| Crystal | Space group | Method | Result |
|---|---|---|---|
| Sr2TaMoO6 | P21/c, monoclinic | r2SCAN+U | shortest Ta–O distance 1.98 Å; shortest Mo–O distance 2.11 Å; shortest Sr–O distance 2.54 Å |
| ScTa2C2 | C2/c | r²SCAN | shortest Ta–C distance 2.09 Å; shortest Sc–C distance 2.27 Å |
| Sr5RhCl5 | C2/m, monoclinic | r2SCAN+rVV10 | shortest Sr–Rh distance 2.75 Å; shortest Sr–Cl distance 3.00 Å |
| TlTiO(PO4) | Pnna, orthorhombic | r²SCAN | shortest P–O distance 1.53 Å; shortest Ti–O distance 1.81 Å; shortest Tl–O distance 2.64 Å |
| LaMg2Au4Zn | R-3m, rhombohedral | r²SCAN | shortest Au–Zn distance 2.71 Å; shortest Mg–Au distance 2.75 Å; shortest La–Au distance 3.19 Å |
| Rb3NaBr4 | Cmmm, orthorhombic | r2SCAN+rVV10 | shortest Na–Br distance 3.11 Å; shortest Rb–Br distance 3.32 Å |
| YAuGeS3 | Cmcm, orthorhombic | r²SCAN | shortest Au–S distance 2.33 Å; shortest Ge–S distance 2.54 Å; shortest Y–S distance 2.71 Å |
| Pu2I2Cl3 | C2/m, monoclinic | r2SCAN+rVV10 | shortest Pu–Cl distance 2.88 Å; shortest Pu–I distance 3.31 Å |
| Ti4FeRh3 | P4/mmm | r²SCAN | shortest Ti–Fe distance 2.57 Å; shortest Ti–Rh distance 2.68 Å |
| LaYCo2 | Amm2 | r²SCAN | distance between nearest cobalt atoms 2.25 Å; shortest Y–Co distance 2.84 Å; shortest La–Co distance 3.07 Å |
| AgBi6O4(AsO4)4 | P-1, triclinic | r²SCAN | shortest As–O distance 1.68 Å; shortest Bi–O distance 2.07 Å; shortest Ag–O distance 2.18 Å |
| LaGd3S6 | P21/m, monoclinic | r²SCAN | shortest Gd–S distance 2.69 Å; shortest La–S distance 2.95 Å |
| Ti2Ge3Si | Pmma, orthorhombic | r²SCAN | distance between nearest germanium atoms 2.54 Å; shortest Ge–Si distance 2.56 Å; shortest Ti–Ge distance 2.64 Å |
| K5BaH7 | Cmcm | r²SCAN | shortest K–H distance 2.60 Å; shortest Ba–H distance 2.61 Å |
| Fr2AuCl5 | I4mm, tetragonal | r2SCAN+rVV10 | shortest Au–Cl distance 2.32 Å; shortest Fr–Cl distance 3.60 Å |
| C24H22N2O22V2 | P-1, triclinic | r2SCAN+rVV10 | shortest H–O distance 0.97 Å; shortest H–C distance 1.08 Å; shortest C–O distance 1.23 Å; shortest N–C distance 1.33 Å; distance between nearest carbon atoms 1.39 Å; shortest V–O distance 2.02 Å |
| C8H20Cl4O6Tc | Fdd2, orthorhombic | r2SCAN+rVV10 | shortest H–O distance 1.00 Å; shortest H–C distance 1.09 Å; shortest C–O distance 1.44 Å; shortest Tc–O distance 2.07 Å; shortest Tc–Cl distance 2.31 Å |
| Zr6Fe2Pt | Immm, orthorhombic | r²SCAN | distance between nearest iron atoms 2.10 Å; shortest Zr–Fe distance 2.56 Å; shortest Zr–Pt distance 2.82 Å |
| Y4Au3Ge | Pmm2, orthorhombic | r²SCAN | shortest Au–Ge distance 2.88 Å; distance between nearest gold atoms 2.96 Å; shortest Y–Au distance 3.00 Å; shortest Y–Ge distance 3.00 Å |
| CaHf2N3 | P63/mmc, hexagonal | r²SCAN | shortest Hf–N distance 2.20 Å; shortest Ca–N distance 2.48 Å |
| Rb3Pb2US6 | C2/m, monoclinic | r2SCAN+rVV10 | shortest U–S distance 2.65 Å; shortest Pb–S distance 2.96 Å; shortest Rb–S distance 3.25 Å |
| Ca2Ir3ZnGe4 | P-4m2, tetragonal | r²SCAN | shortest Ir–Ge distance 2.45 Å; shortest Zn–Ge distance 2.54 Å; shortest Ca–Ge distance 3.19 Å |
| La3Ni2Cu4 | C2/m, monoclinic | r²SCAN | shortest Ni–Cu distance 2.43 Å; shortest La–Ni distance 3.08 Å |
| Ti3Cu | P4/mmm, tetragonal | r²SCAN | shortest Ti–Cu distance 2.69 Å; distance between nearest titanium atoms 2.87 Å |
| HgZnS2 | Pmc21, orthorhombic | r²SCAN | shortest Zn–S distance 2.33 Å; shortest Hg–S distance 2.55 Å |
| Cs2CdSiSe4 | Fddd, orthorhombic | r2SCAN+rVV10 | shortest Si–Se distance 2.29 Å; shortest Cd–Se distance 2.63 Å; shortest Cs–Se distance 3.65 Å |
| Ra2CaPuO6 | C2/m, monoclinic | r²SCAN | shortest Pu–O distance 2.07 Å; shortest Ca–O distance 2.32 Å; shortest Ra–O distance 2.88 Å |
| LaY2Ni6 | P6/mmm | r²SCAN | distance between nearest nickel atoms 2.26 Å; shortest Y–Ni distance 3.00 Å; shortest La–Ni distance 3.02 Å |
| Cu5Cr2O10 | P-1, triclinic | r2SCAN+U | shortest Cr–O distance 1.63 Å; shortest Cu–O distance 1.90 Å |
| UCo3 | R-3m, rhombohedral | r²SCAN | distance between nearest cobalt atoms 2.38 Å; shortest U–Co distance 2.76 Å |
| CeTa3O9 | C2/m, monoclinic | r2SCAN+U | shortest Ta–O distance 1.92 Å; shortest Ce–O distance 2.45 Å |
| NbCuZn | P21/m, monoclinic | r²SCAN | shortest Cu–Zn distance 2.54 Å; distance between nearest niobium atoms 2.71 Å |